First-principles data

We ran RPBE on TaN (tantalum nitride) (Fm-3m) (under uniaxial tension along [110], all other stress components relaxed) (remark: not checked against measurements; in r2SCAN the structure is unstable, or nearly so, even before it's strained; earlier instabilities weren't tested) and found that its critical engineering strain ε_c at peak tensile stress is 6.9 %. When a defect pair of a C atom occupying an O lattice site and a P atom occupying a Si lattice site in low quartz (silica) (charge +1, spin 1, about C1 symmetry, nucleus: O with 1 P at 1.53 Å and 1 Si at 1.68 Å, 2.66 Å from the atom with the most spin) is calculated with HSE06, the local p-channel spin population (PAW-sphere projection) is 0.042 electrons.